MEAM (force field) run on Cu₇Ni₃(100) surface (C2/m), 12.4 Å slab finished: γ_surf = 1.60 J m⁻²
r2SCAN meta-GGA run on InSc₃O₂ (Pmmn), In_Sc (q = 0) center (12-fold site), calculated in a cell of 24 atoms finished: mean outward displacement of first-shell atoms from the defect site = 0.302 Å, maximum atomic displacement in the host lattice = 0.333 Å
N12 run on Bi₃SbSe₆(010) surface (P2₁/m), 6.1 Å slab (remark: doubtful: the cells may differ in a second way, such as a distortion that only some of them made, so their differences needn't come from the stated change) finished: ionization potential (IP) = 4.87 eV
r2SCAN+SOC run on Sn₂NbTaS₄Se₄ (P1̄) (remark: doubtful: it includes the strain energy of another functional's geometry) finished: E_form = -0.72 eV atom⁻¹